Task: estimate the HISS result for an O vacancy near the interface of amorphous Al2O3 on SnO(001) (0.8 Å into the amorphous Al2O3 from interface 2, at a site bonded to 2 Al) (remark: one site in one model; shallow levels aren't counted; includes a wider rearrangement of the stack; a lower structure may be missing).
Answer: most stable defect charge state with the Fermi energy at the valence-band maximum of SnO 2 e and most stable defect charge when the Fermi energy is at the bottom of the SnO conduction band 0.00 e